At the PBE0-D3(BJ)//ωB97X-D3(BJ) level, the gas-phase dissociative ionization e⁻ + HfMeF → HfMe + F⁺ + 2 e⁻ (remark: not checked against measurements; the spin-orbit correction may lower a closed shell slightly too much) shows a 0 K thermochemical threshold energy of 24.11 eV.
According to B2GP-PLYP-D3(BJ)//ωB97X-D3(BJ), the gas-phase dissociative electron attachment e⁻ + HfMe(OMe) → HfMe + OCH3⁻ (remark: not checked against measurements) has a 0 K thermochemical threshold energy of 3.79 eV.